Relaxed structures from a DFT study of O on P's site at the Ga core of the 30° Shockley partial in GaP (F-43m)

They can include metastable forms and reference structures, such as a clean host or a free molecule. Learned potentials proposed many of the starting structures, and made any amorphous part.

The defect in the dipole's cell (Ga288OP287, charge -1), relaxed in r2SCAN:
576
Lattice="20.6184 -18.908 0.9328 19.5518 18.908 -0.8187 0 0 15.4207" pbc="T T T"
P 12.012 9.042 -0.342
Ga 27.622 9.837 -0.277
P 16.534 5.894 -0.173
Ga 25.43 6.686 -0.186
P 18.74 9.033 -0.152
P 25.412 9.036 -0.194
Ga 14.255 9.824 -0.224
P 14.278 12.195 -0.203
P 21.078 2.742 -0.066
Ga 16.597 3.534 -0.111
Ga 23.288 3.536 -0.09
P 23.222 5.891 -0.138
Ga 18.762 6.674 -0.14
Ga 20.966 9.819 -0.144
P 20.971 12.177 -0.111
Ga 16.523 12.968 -0.125
Ga 23.194 12.967 -0.136
P 23.216 15.322 -0.061
Ga 14.627 0.386 0.037
Ga 21.195 0.382 0.042
Ga 29.668 3.75 0.033
P 16.579 15.33 -0.045
Ga 18.82 16.131 -0.015
P 12.473 -0.45 0.114
Ga 25.83 -2.749 0.233
Ga 12.496 -2.816 0.258
P 28.169 -6.666 0.393
Ga 10.325 -6.059 0.432
P 10.349 -3.751 0.442
P 30.43 -3.44 0.395
Ga 30.407 -5.834 0.482
P 8.075 -6.737 0.575
Ga 5.877 -2.782 0.712
Ga 32.696 -2.709 0.831
P 5.923 -0.417 0.911
Ga 3.769 0.408 0.955
P 39.597 -0.407 1.059
Ga 37.407 0.396 1.112
P 32.861 -0.362 1.233
P 4.057 2.764 1.17
Ga 6.342 3.509 1.267
P 6.387 5.884 1.34
Ga 33.174 3.617 1.416
P 33.2 5.955 1.475
Ga 8.641 6.65 1.509
P 10.99 2.683 1.633
P 30.976 2.851 1.635
Ga 28.735 6.754 1.647
P 28.747 9.084 1.632
Ga 10.891 9.854 1.561
P 9.225 -0.619 1.652
Ga 13.215 3.517 1.736
P 13.162 5.886 1.661
P 26.546 5.909 1.738
Ga 15.398 6.674 1.74
P 15.383 9.04 1.717
Ga 24.301 9.824 1.744
P 17.735 2.747 1.839
Ga 26.563 3.555 1.835
P 19.888 5.89 1.797
Ga 22.106 6.677 1.792
P 22.082 9.033 1.779
Ga 17.619 9.819 1.773
P 17.633 12.181 1.805
P 24.302 12.175 1.773
Ga 19.865 12.969 1.826
P 28.87 -0.404 1.903
P 24.379 2.742 1.857
Ga 19.952 3.532 1.852
P 19.906 15.328 1.903
Ga 22.134 16.132 1.89
P 15.7 -0.407 1.994
P 22.324 -0.407 1.98
Ga 11.325 0.35 1.986
Ga 17.89 0.39 1.974
Ga 24.532 0.383 1.95
P 17.953 -16.14 2.081
Ga 20.198 -15.346 2.075
P 20.237 -3.546 2.105
Ga 15.793 -2.766 2.112
Ga 22.459 -2.765 2.112
P 20.282 -12.986 2.158
Ga 15.869 -12.179 2.214
Ga 22.522 -12.203 2.179
P 15.868 -9.827 2.237
P 22.545 -9.839 2.203
Ga 18.091 -9.045 2.198
P 18.07 -6.688 2.18
P 24.776 -6.696 2.225
Ga 13.628 -5.932 2.238
Ga 20.292 -5.905 2.17
P 13.599 -3.579 2.188
P 26.969 -3.542 2.205
Ga 29.201 -2.727 2.249
Ga 11.438 -9.101 2.346
Ga 24.785 -9.063 2.257
Ga 27.012 -5.906 2.295
Ga 9.218 -2.906 2.321
Ga 30.93 0.58 2.263
P 29.277 -9.87 2.396
P 11.433 -6.772 2.353
P 31.53 -6.668 2.445
Ga 6.968 -5.943 2.523
P 6.983 -3.599 2.588
Ga 33.783 -5.918 2.654
P 33.838 -3.554 2.737
Ga 36.103 -2.783 2.829
Ga 7.236 0.319 2.796
P 2.673 -0.408 2.856
Ga 0.495 0.402 2.908
P 36.326 -0.422 3.031
Ga 34.141 0.355 3.125
P 7.514 2.675 3.18
P 34.239 2.749 3.299
Ga 32.099 6.735 3.426
Ga 9.794 3.425 3.503
P 9.776 5.827 3.462
P 29.86 6.019 3.547
P 12.014 9.042 3.514
Ga 29.867 3.699 3.578
Ga 12.01 6.658 3.563
Ga 14.255 9.823 3.635
Ga 27.629 9.85 3.585
P 14.372 2.742 3.7
P 27.718 2.754 3.718
Ga 16.597 3.533 3.749
P 16.535 5.894 3.684
P 23.226 5.893 3.72
Ga 18.764 6.674 3.719
Ga 25.435 6.696 3.677
P 18.743 9.034 3.703
P 25.417 9.046 3.662
Ga 20.97 9.821 3.713
P 14.277 12.192 3.661
P 20.979 12.179 3.742
Ga 16.52 12.967 3.737
Ga 23.204 12.974 3.717
Ga 27.791 0.367 3.848
P 21.07 2.743 3.797
Ga 23.274 3.536 3.785
P 16.574 15.329 3.824
P 23.242 15.329 3.783
Ga 18.815 16.129 3.849
P 19.003 -0.401 3.916
P 25.6 -0.409 3.917
Ga 14.548 0.384 3.888
Ga 21.206 0.385 3.9
P 21.306 -16.138 3.997
Ga 23.563 -15.35 4.03
Ga 19.113 -2.759 4.024
P 12.365 -0.424 3.958
Ga 16.897 -15.349 4.05
P 16.959 -12.985 4.126
P 23.635 -12.986 4.108
Ga 19.185 -12.196 4.098
P 19.198 -9.834 4.124
Ga 21.428 -9.052 4.128
P 21.411 -6.691 4.108
Ga 16.954 -5.902 4.109
Ga 23.643 -5.914 4.137
P 23.587 -3.553 4.064
P 16.903 -3.546 4.051
Ga 12.461 -2.783 4.097
Ga 25.814 -2.763 4.1
Ga 25.89 -12.226 4.191
P 25.916 -9.849 4.197
Ga 14.762 -9.043 4.177
P 14.74 -6.693 4.167
P 28.169 -6.675 4.247
P 30.438 -3.451 4.245
P 12.547 -9.838 4.265
Ga 28.159 -9.059 4.299
Ga 10.307 -5.961 4.269
Ga 30.41 -5.844 4.338
P 10.287 -3.628 4.262
P 8.079 -6.718 4.428
Ga 5.912 -2.761 4.557
Ga 32.729 -2.742 4.668
P 6.026 -0.406 4.712
Ga 31.006 0.613 4.741
Ga 3.847 0.387 4.761
P 39.568 -0.41 4.941
Ga 37.376 0.393 5.002
P 4.071 2.752 5.01
P 33.056 -0.418 5.073
Ga 6.365 3.472 5.109
P 6.396 5.861 5.184
Ga 33.189 3.616 5.25
P 33.211 5.959 5.325
P 30.996 2.864 5.425
Ga 8.645 6.641 5.356
Ga 10.891 9.852 5.416
P 9.075 -0.559 5.498
P 10.981 2.678 5.497
P 13.16 5.885 5.517
Ga 28.749 6.757 5.499
P 28.746 9.092 5.498
Ga 13.199 3.513 5.593
Ga 26.599 3.552 5.638
P 26.557 5.911 5.59
Ga 15.395 6.673 5.596
P 15.385 9.039 5.574
P 22.085 9.033 5.637
Ga 17.621 9.818 5.628
Ga 24.305 9.825 5.604
P 24.303 12.176 5.629
P 29.063 -0.346 5.742
P 17.735 2.749 5.701
P 24.4 2.747 5.711
Ga 19.955 3.531 5.72
P 19.891 5.89 5.656
Ga 22.111 6.676 5.651
P 17.64 12.178 5.659
Ga 19.872 12.97 5.678
Ga 22.156 16.135 5.734
P 15.666 -0.398 5.839
Ga 17.868 0.391 5.825
Ga 24.501 0.387 5.831
P 19.924 15.329 5.753
Ga 20.224 -15.346 5.943
P 22.303 -0.407 5.852
Ga 11.16 0.317 5.861
P 17.994 -16.145 5.962
P 20.291 -12.984 6.018
Ga 22.528 -12.198 6.037
P 18.067 -6.683 6.042
Ga 20.29 -5.903 6.029
P 13.57 -3.551 6.037
P 20.231 -3.545 5.968
Ga 15.771 -2.755 5.966
Ga 22.451 -2.764 5.973
Ga 15.874 -12.173 6.068
P 15.872 -9.82 6.097
P 22.551 -9.834 6.059
Ga 24.791 -9.057 6.11
Ga 18.093 -9.039 6.057
P 24.786 -6.689 6.079
Ga 13.614 -5.903 6.093
Ga 27.024 -5.894 6.148
P 26.994 -3.524 6.056
Ga 29.231 -2.687 6.094
P 29.279 -9.877 6.249
Ga 11.423 -9.056 6.2
P 11.409 -6.717 6.195
Ga 9.174 -2.762 6.194
P 31.528 -6.671 6.303
Ga 6.969 -5.935 6.382
P 6.979 -3.598 6.447
Ga 33.779 -5.916 6.518
P 33.825 -3.551 6.612
Ga 36.088 -2.773 6.695
P 2.729 -0.405 6.681
Ga 7.303 0.313 6.718
Ga 0.545 0.398 6.746
P 36.265 -0.408 6.926
Ga 34.064 0.416 7.039
P 7.502 2.689 7.056
P 34.249 2.782 7.153
P 9.775 5.836 7.319
Ga 32.097 6.74 7.27
Ga 9.777 3.437 7.35
Ga 29.886 3.621 7.362
P 29.879 5.965 7.384
Ga 12.009 6.662 7.418
P 12.015 9.046 7.371
Ga 27.635 9.844 7.449
P 16.532 5.894 7.539
Ga 25.449 6.684 7.53
P 25.422 9.038 7.521
Ga 14.257 9.825 7.491
P 14.283 12.195 7.518
Ga 27.881 0.42 7.635
P 14.362 2.742 7.556
P 27.721 2.776 7.558
Ga 16.584 3.532 7.604
Ga 23.313 3.534 7.648
P 23.235 5.891 7.58
Ga 18.76 6.675 7.574
P 18.742 9.035 7.559
Ga 20.969 9.823 7.567
P 20.979 12.182 7.598
Ga 16.528 12.967 7.588
Ga 23.204 12.978 7.57
P 23.241 15.333 7.641
P 25.672 -0.394 7.74
Ga 14.518 0.383 7.744
P 21.092 2.745 7.661
P 16.59 15.328 7.67
Ga 18.835 16.129 7.698
P 12.334 -0.411 7.813
P 18.975 -0.397 7.778
Ga 21.186 0.386 7.766
P 21.333 -16.141 7.857
Ga 23.584 -15.354 7.876
Ga 16.914 -15.343 7.909
P 16.884 -3.538 7.907
P 23.6 -3.545 7.915
Ga 19.099 -2.755 7.882
Ga 25.828 -2.75 7.945
P 16.966 -12.981 7.98
P 23.644 -12.988 7.96
Ga 19.191 -12.193 7.954
Ga 25.897 -12.227 8.032
P 25.918 -9.85 8.047
P 19.206 -9.832 7.978
Ga 14.752 -9.033 8.03
Ga 21.435 -9.049 7.983
P 14.725 -6.68 8.021
P 21.419 -6.688 7.962
Ga 16.943 -5.895 7.966
Ga 23.651 -5.908 7.99
Ga 12.435 -2.763 7.959
P 12.533 -9.819 8.116
P 28.168 -6.676 8.102
Ga 10.292 -5.926 8.127
P 10.258 -3.597 8.115
P 30.424 -3.453 8.101
Ga 28.16 -9.06 8.151
Ga 30.406 -5.843 8.194
P 8.078 -6.723 8.288
Ga 5.911 -2.76 8.409
Ga 32.692 -2.713 8.531
P 6.019 -0.4 8.586
Ga 3.846 0.394 8.619
P 39.626 -0.41 8.784
Ga 37.434 0.393 8.831
P 32.874 -0.364 8.93
P 4.071 2.759 8.87
Ga 6.352 3.51 8.953
P 6.392 5.888 9.041
Ga 33.192 3.61 9.098
P 33.209 5.956 9.172
Ga 8.645 6.651 9.211
P 10.973 2.689 9.35
P 30.981 2.906 9.267
Ga 28.783 6.7 9.349
Ga 10.893 9.859 9.273
Ga 13.192 3.517 9.446
P 13.159 5.888 9.372
P 15.385 9.041 9.431
P 28.758 9.055 9.356
P 9.078 -0.542 9.506
Ga 26.684 3.547 9.532
P 19.885 5.888 9.508
P 26.576 5.902 9.452
Ga 15.393 6.674 9.451
Ga 22.106 6.676 9.501
P 22.081 9.032 9.49
Ga 17.621 9.822 9.483
Ga 24.301 9.824 9.452
P 17.64 12.184 9.517
P 24.299 12.175 9.482
Ga 19.873 12.974 9.535
P 28.894 -0.389 9.61
P 17.723 2.746 9.552
P 24.461 2.751 9.581
Ga 19.945 3.528 9.566
P 19.926 15.334 9.616
Ga 22.162 16.138 9.594
P 15.619 -0.397 9.713
P 22.341 -0.4 9.691
Ga 11.162 0.337 9.73
Ga 17.833 0.387 9.688
Ga 24.554 0.391 9.663
P 18.003 -16.145 9.821
Ga 20.233 -15.349 9.799
P 20.241 -3.542 9.815
Ga 15.752 -2.753 9.827
Ga 22.464 -2.759 9.823
P 20.295 -12.986 9.873
Ga 15.871 -12.174 9.917
Ga 22.532 -12.202 9.89
P 15.873 -9.821 9.942
P 22.552 -9.837 9.915
Ga 18.095 -9.04 9.906
P 18.072 -6.683 9.889
P 24.782 -6.693 9.933
Ga 20.295 -5.901 9.88
P 13.545 -3.543 9.9
P 26.976 -3.535 9.913
Ga 30.943 0.653 9.867
Ga 24.791 -9.06 9.961
Ga 13.6 -5.897 9.953
Ga 27.017 -5.9 10.002
Ga 29.206 -2.712 9.951
P 29.28 -9.867 10.107
Ga 11.412 -9.033 10.055
P 11.385 -6.682 10.066
Ga 9.162 -2.76 10.064
P 31.531 -6.661 10.16
Ga 6.963 -5.939 10.231
P 6.976 -3.604 10.3
Ga 33.782 -5.904 10.368
P 33.831 -3.534 10.453
Ga 36.104 -2.784 10.537
Ga 7.254 0.368 10.543
P 2.757 -0.401 10.562
Ga 0.555 0.397 10.623
P 36.336 -0.426 10.739
Ga 34.155 0.355 10.82
P 7.477 2.723 10.905
P 34.238 2.74 10.989
Ga 32.105 6.753 11.11
Ga 9.761 3.438 11.195
P 9.772 5.836 11.178
P 12.014 9.044 11.226
Ga 30.058 3.617 11.311
P 29.905 5.955 11.289
Ga 12.007 6.659 11.273
Ga 14.255 9.828 11.346
Ga 27.635 9.843 11.286
P 14.35 2.735 11.412
P 16.527 5.888 11.394
P 23.23 5.892 11.425
Ga 18.757 6.672 11.427
Ga 25.44 6.694 11.368
P 18.74 9.032 11.413
P 25.419 9.045 11.369
Ga 20.968 9.822 11.42
P 14.277 12.2 11.372
Ga 16.522 12.971 11.447
Ga 23.206 12.975 11.426
P 21.083 2.743 11.5
P 27.842 2.76 11.472
Ga 16.58 3.525 11.46
Ga 23.295 3.533 11.477
P 20.98 12.182 11.453
P 16.576 15.334 11.535
P 23.248 15.335 11.503
P 18.998 -0.402 11.608
P 25.638 -0.398 11.627
Ga 14.472 0.378 11.637
Ga 21.205 0.385 11.599
Ga 27.836 0.38 11.574
Ga 18.82 16.131 11.555
P 21.331 -16.141 11.721
Ga 23.581 -15.352 11.734
P 16.896 -3.547 11.748
Ga 19.108 -2.759 11.728
P 12.251 -0.415 11.734
Ga 16.899 -15.349 11.763
P 16.957 -12.99 11.83
P 23.644 -12.986 11.819
Ga 19.186 -12.198 11.807
P 19.201 -9.837 11.831
Ga 21.432 -9.051 11.838
P 21.418 -6.69 11.816
Ga 16.95 -5.903 11.814
Ga 23.651 -5.908 11.846
P 23.601 -3.547 11.773
Ga 12.427 -2.764 11.837
Ga 25.83 -2.751 11.811
Ga 25.893 -12.211 11.889
P 12.544 -9.823 11.95
P 25.919 -9.837 11.904
Ga 14.762 -9.041 11.878
P 14.735 -6.692 11.863
Ga 28.162 -9.049 12.008
P 28.173 -6.663 11.957
Ga 10.27 -5.893 12.016
P 10.221 -3.53 12.032
P 30.433 -3.429 11.953
P 8.069 -6.721 12.14
Ga 30.41 -5.827 12.051
Ga 5.929 -2.786 12.266
Ga 31.062 0.853 12.331
Ga 32.704 -2.694 12.372
P 6.106 -0.421 12.451
Ga 3.9 0.395 12.5
P 39.582 -0.406 12.642
Ga 37.381 0.395 12.707
P 4.076 2.762 12.729
O 31.206 2.841 12.692
P 33.024 -0.348 12.773
Ga 6.343 3.536 12.81
Ga 33.015 3.518 12.869
P 6.389 5.904 12.898
P 33.152 5.884 13.009
Ga 8.644 6.657 13.067
Ga 10.893 9.86 13.127
P 10.937 2.664 13.217
P 13.147 5.87 13.23
Ga 28.737 6.742 13.176
P 28.748 9.077 13.202
Ga 13.184 3.494 13.306
Ga 26.608 3.566 13.315
P 26.548 5.915 13.296
Ga 15.387 6.664 13.306
P 15.38 9.032 13.282
P 22.079 9.03 13.344
Ga 17.617 9.814 13.337
Ga 24.298 9.818 13.307
P 24.293 12.168 13.343
P 17.734 2.745 13.402
P 24.411 2.747 13.409
Ga 19.952 3.53 13.415
P 19.887 5.888 13.36
Ga 22.106 6.675 13.351
P 17.637 12.177 13.369
Ga 19.87 12.97 13.388
Ga 22.15 16.136 13.448
P 15.688 -0.409 13.53
P 22.31 -0.408 13.549
P 29.158 -0.219 13.469
Ga 17.883 0.388 13.519
Ga 24.508 0.385 13.527
P 19.919 15.33 13.465
P 17.981 -16.143 13.678
Ga 20.22 -15.346 13.656
P 20.291 -12.983 13.727
Ga 22.531 -12.195 13.745
P 18.063 -6.7 13.742
Ga 20.287 -5.912 13.734
P 13.582 -3.573 13.734
P 20.233 -3.552 13.668
Ga 15.781 -2.766 13.671
Ga 22.455 -2.767 13.677
Ga 11.169 0.342 13.727
Ga 15.838 -12.224 13.767
P 15.851 -9.859 13.795
P 22.556 -9.828 13.769
Ga 18.078 -9.062 13.76
Ga 24.798 -9.044 13.82
P 24.801 -6.671 13.79
Ga 13.621 -5.925 13.798
P 27.031 -3.477 13.768
Ga 29.278 -2.603 13.809
Ga 11.427 -9.079 13.89
P 11.416 -6.742 13.885
Ga 27.043 -5.861 13.858
P 29.28 -9.864 13.962
P 31.529 -6.661 14.012
Ga 6.958 -5.963 14.093
Ga 9.168 -2.889 14.073
Ga 33.776 -5.895 14.221
P 6.953 -3.623 14.181
P 33.813 -3.522 14.31
Ga 36.08 -2.764 14.4
P 2.735 -0.402 14.395
Ga 0.543 0.4 14.452
Ga 7.069 0.386 14.467
P 36.246 -0.397 14.626
P 9.162 -0.606 14.787
Ga 34.039 0.416 14.756
P 7.457 2.726 14.756
P 34.114 2.784 14.824
P 9.765 5.838 15.034
Ga 32.121 6.711 14.971
Ga 9.758 3.444 15.07
P 29.873 5.998 15.089
Ga 12.006 6.657 15.13
Ga 27.878 0.402 15.35
P 14.376 2.736 15.263
P 27.63 2.759 15.282
P 25.663 -0.391 15.448
P 18.992 -0.404 15.471
P 21.325 -16.14 15.57
Ga 16.829 -15.347 15.589
Ga 23.576 -15.349 15.592
P 16.9 -3.553 15.606
P 23.601 -3.545 15.624
Ga 19.11 -2.762 15.584
P 16.941 -12.989 15.686
P 23.641 -12.985 15.673
Ga 19.175 -12.201 15.658
P 19.196 -9.839 15.686
Ga 14.756 -9.059 15.733
Ga 21.428 -9.053 15.691
P 14.736 -6.706 15.72
P 21.416 -6.69 15.67
Ga 16.95 -5.911 15.669
Ga 23.65 -5.908 15.699
Ga 25.891 -12.216 15.752
P 12.538 -9.854 15.807
P 25.917 -9.841 15.763
Ga 28.16 -9.052 15.863
